Within DFT-HSE06, orthorhombic Ag1 Hg2 Mg1 Te4 in Ama2 is found to have a cell volume per atom of 33.9 Å³ per atom.

Within HSE06+D3(BJ), triclinic C8H6BrN3O2 in P-1 (pressure: 1 GPa) is found to have a computed smallest direct gap of 3.917 eV.